Simulation summary

compound	space group	theory	remark	alloy formation enthalpy from the P63mc parent compounds AlN and BN [meV/atom]
Al3BN4	P63mc	rev-vdW-DF2	doubtful: it includes the strain energy of another functional's geometry	170.9